Computed values

At the HSE06 level, Si on La's site next to a vacancy of La in hexagonal La2O3 (P-3m1) (charge -1, spin 1/2, about C1 symmetry, nucleus: La with 7 O at 2.37 to 3.04 Å, 3.04 Å from the atom with the most spin) (remark: this charge is never the stable one; the isotropic part lacks core polarization) shows an isotropic ¹³⁹La hyperfine coupling a of -0.61 MHz and an axial ¹³⁹La hyperfine coupling b (A∥ = a + 2b) of 1.64 MHz.